compound & space group & functional & avg. Bader vol. (Cs) [Å^3] & avg. Bader vol. (Tl) [Å^3] & avg. Bader vol. (Mo) [Å^3] & avg. Bader vol. (Cl) [Å^3] \\
\hline
CsTl$_{2}$MoCl$_{6}$ & P2$_{1}$/c, monoclinic & r2SCAN+U+rVV10 & 38.5 & 31.8 & 14.1 & 31.0 \\